First-principles data

According to GGA-PBEsol, Se_B (site 1 of 2) in rhombohedral molybdenum diboride (site fraction 1/16) has a ΔE_sub of 3.16 eV.
According to GLLB-SC, TeAsCl in P3m1 has an electron effective mass of 0.22 m_0.
According to SOGGA, Sc_Fe (next to 4 Fe and 4 Ge) in inverse Heusler Fe2CoGe (site fraction 1/16) has an electronic density of states near the Fermi level (within about 0.4 eV) of 0.676 states/eV per atom, a spin polarization near EF of -22.56 %, a cell spin magnetic moment of 40.78 μB and a largest local spin magnetic moment μ_spin of 2.686 μB.
According to HSE06+D3(BJ), monoclinic InGa5Te4S2 in Cm has a calculated lowest direct band-gap energy E_dir of 1.606 eV and a directionally averaged hole effective mass (harmonic mean) of 0.533 m_0.